Calculated properties

a-InZnO (In:Zn = 2:1), O atom (neighbours In at 2.04 Å (which has 5 O), In at 2.12 Å (6 O), In at 2.30 Å (6 O), In at 2.42 Å (6 O)), sample 2, generated by quenching, no defect introduced, smeared by 1 eV, energy axis anchored to the peak position measured for ZnO
functional: LAK with a full core hole on r2SCAN geometries
remark: such values missed their lab check; a learned potential made the glass
photon energy at which the O K-edge absorption cross section first reaches 0.25 Mb: 531.42 eV
O K-edge XAS centroid (528–548 eV): 538.28 eV
O K-edge XAS peak position (1st of 3 peaks): 533.2 eV
O K-edge absorption peak energy (2nd of 3 peaks): 536.8 eV
O K-edge XANES peak position (peak 3 of 3): 539.1 eV

Si3H8* scission to SiH3SiHSiH3* + H* on Si-terminated RhSi (011) (MnP structure type, axis convention b < a < c) precovered by 8.8 Cl nm⁻², simulation cell of 1.58 nm² in the surface plane
functional: optB88-vdW//rev-vdW-DF2
remark: not checked against measurements; an adsorbed state may be short-lived
reaction energy E_rxn, non-interacting separate adsorbates: -1.13 eV

bare Au(111) substrate, ordered monolayer of the carboxylic acid C11H5F17O2 (R-COOH → RCOO* + ½ H2, R = 1H,1H,2H,2H-perfluorodecyl), molecular coverage 3.43 nm⁻², 1 per periodic cell
functional: BEEF-vdW on rev-vdW-DF2 geometries
remark: not checked against measurements; without the herringbone reconstruction
SAM formation energy per molecule vs the unfunctionalized surface and gas-phase precursor (negative if exothermic): -0.35 eV
substrate work function before coating: 5.37 eV

an extra Sn atom in amorphous Ta2O5, charge +2, Fermi level at mid-gap, mean over cells' lowest sites
functional: PBEsol on r2SCAN geometries
remark: not checked against measurements; a learned potential made the glass; the glass settled further in some cells
incorporation energy with respect to bulk Sn: -1.17 eV
solution energy (atomic Sn reference): -4.73 eV

amorphous In-Ga-Zn-O (In:Ga:Zn = 1:4:1), O atom (bonded to 1 In and 3 Ga; 2.42 Å from the defect) at interstitial H (charge -1; as a hydroxyl; nearest metals Ga at 2.3 Å, Zn at 2.6 Å, Ga at 2.6 Å, In at 2.8 Å and Zn at 2.9 Å)
functional: r2SCAN
remark: such values missed their lab check; a learned potential made the glass; metals trap two of the electrons, and in HSE06 such forms are almost never as stable as charge +1; includes a lasting rearrangement of the glass
¹⁷O C_Q: -2.63 MHz
asymmetry η_Q of the quadrupole coupling tensor: 0.65

Cd-substituted wurtzite ZnS (8.33% cation-site substitution), fully relaxed Zn44Cd4S48 supercell, one special quasi-random structure
functional: HSE06
remark: not checked against measurements
c-axis longitudinal acoustic velocity with piezoelectric stiffening: 5.77 km s⁻¹

Hf0.5Zr0.5O2/SiO2/Si(001), Zr atom (bonded to 6 O at 1.98 to 2.21 Å; 4.4 Å from the defect's centre; 4.9 Å into the amorphous Hf0.5Zr0.5O2 from the SiO2/Hf0.5Zr0.5O2 interface nearest the channel's upper face) at interstitial H (charge +1; 4.9 Å into the amorphous Hf0.5Zr0.5O2 from the SiO2/Hf0.5Zr0.5O2 interface nearest the channel's upper face) in a stack
functional: HSE06
remark: one small model of the interface
ground-state IAO charge of Zr: 1.60 e

an O vacancy near the interface of ZrO2/SiO2 on Si(001), 2.7 Å into the amorphous SiO2 from interface 3, the second interface of SiO2 with ZrO2, at a site bonded to 1 Si + 1 Zr
functional: HSE06
remark: one site in one model; shallow levels aren't counted; includes a wider rearrangement of the stack
thermodynamically stable charge state with the Fermi level at the Si valence band maximum: 2 e
q(E_F = E_C), Si: 0.00 e